α-cristobalite SiO2(101) with 4.9 single silanols per nm², O atom (in Cl3H2HfO3Ti; bonded to Ti and Hf) of the adsorbed product of the step Hf-O-H* + TiCl4 → Hf-O-TiCl3* + HCl (earlier: HfCl4 binds at O-H and loses Cl as HCl, then H2O replaces the grafted group's Cl with OH, releasing HCl (three times)), coverage 0.61 per nm² / r²SCAN ΔSCF on r²SCAN+rVV10 geometries (remark: not checked against measurements; the product may have lower forms) / core-level O 1s binding-energy shift (relative to O bonded to 2 H in gaseous H2O): -3.34 eV / initial-state part of the O 1s shift (relative to O bonded to 2 H in gaseous H2O): 0.54 eV / final-state (screening) part of the O 1s shift (relative to O bonded to 2 H in gaseous H2O): -3.88 eV
a Si dangling bond (backed by two O and one Si) near the interface of SiO2 on Si(110), 1.4 Å into the amorphous SiO2 from interface 1 / TASK (remark: one site in one model; one charge is only metastable; the same calculation in HSE06 missed its lab check) / transition level above valence band of Si (0/-1): 1.44 eV
gaseous Nb(NtBu)F2⁻, singlet, anion of: (tert-butylimido)difluoroniobium / B2GP-PLYP-D3(BJ)//ωB97X-D3(BJ) / electronic energy of the triplet relative to the singlet: 0.38 eV
added oxygen atom in amorphous Ta50C25N25, one cell, ground-state site, nearby Ta at 1.98, 1.99 and 2.17 Å / r²SCAN (remark: a learned potential made the glass) / vibrational frequency of O in the fixed host (lowest of three modes): 310 cm⁻¹ / vibrational frequency of O in the fixed host (middle of three modes): 419 cm⁻¹ / vibrational frequency of O in the fixed host (highest of three modes): 659 cm⁻¹
Mo(110) with half a monolayer of O adsorbed at three-fold hollows in a (2×1) pattern, O atom (bonded to Ru, and to 3 Mo of the surface; one of 3 alike) of intact adsorbed RuO4, at a coverage of 0.89/nm² / RPBE ΔSCF on r²SCAN+rVV10 geometries (remark: not checked against measurements; partly dissociated, with a bond stretched by over 18%; at best metastable, as a reacted form is lower; a bond of the surface opens) / core-level O 1s binding-energy shift (relative to O bonded to Ru in gaseous RuO4, after adding the adsorbate-free surface's work function): -3.60 eV
substrate-free (100) film of beta-Ga2O3 (C2/m) made up of 8 cationic layers, indices based on a 12.2 × 3.0 × 5.8 Å unit cell, bare surfaces / r²SCAN+rVV10 (remark: the same calculation in HSE06 missed its lab check; the k-mesh can miss a band edge) / ionisation energy (from the bulk band edge, mean of both faces): 7.33 eV
the gas-phase dissociation dmap → (CH3)2NCH2CHCH3 + O, parent molecule: 1-dimethylamino-2-propoxyl radical / PBE0-D3(BJ)//ωB97X-D3(BJ) (remark: not checked against measurements) / bond dissociation energy at 0 K: 4.08 eV
clean Si(001)-2×1, band of the twist of SiH2 bonded to Ge and Si (mixed with the wag of SiH2 bonded to Ge and Si; one mode per cell) at the reacting site after the step Si2H6(g) → Si2H5* + H* (at the two atoms of one dimer (bare Si and bare Ge)), 2.4 nm² cell / rev-vdW-DF2 (remark: not checked against measurements; the product may have lower forms) / infrared intensity (per cell, field normal to the surface): 0.3 km/mol